Calculated properties

formula, space group, case, functional, remark, result
Pb4CdS4Se, R3m, -, OFR2, -, computed band gap 0.67 eV
Sn₂AuCo₃, P3̄m1, ferromagnetic (112̄0) sheets with alternating magnetization, DFT (r2SCAN), doubtful: it includes the strain energy of another functional's geometry, energy relative to the ferromagnetic start 67.63 meV per Co atom
Ag₃PdSr₄, R3̄m, -, DFT (LDA), -, density of states within about 0.2 eV of the Fermi level 0.624 states/eV per atom
Zn₄Cd₄Se₇Te, P3m1, -, DFT (r2SCAN), -, lattice constant a 4.189 Å; lattice constant c 27.85 Å; density 5.458 g/cm³; mean distance to the nearest neighbour 2.536 Å